PBEsol gives rhombohedral FeNi (10-10) (space group R-3m, rhombohedral) (3.6 Å thick layer) an electron work function of 4.67 eV.
PBEsol gives monoclinic NiPtGeSi (010) (space group P2_1/m, monoclinic) (5.3 Å thick layer) an average nearest-neighbor distance of 2.301 Å, a slab thickness d between the centres of the outermost atoms of 3.653 Å and a smallest interatomic separation of 2.212 Å.